According to r2SCAN+rVV10, one adsorbed Zn atom on an Re(0001) substrate has an adatom–Re bond length (shortest) at the most stable site of 2.61 angstrom, an elevation above the unadsorbed surface's outermost atom at the energetically lowest site of 2.06 angstrom, a Bader charge at the lowest-energy site of 0.15 e, an unsigned Hirshfeld spin moment of the adatom in its ground-state adsorption site of 0.00 μB and an E(hcp) − E(fcc) of 0.085 eV.